{"compound": "zinc-blende VN", "space_group": "F-43m", "method": "CHGNet 0.3.0 (machine-learned potential)", "remark": "not the ground state", "energy per atom referenced to the WC-type structure [meV atom⁻¹]": 219.5}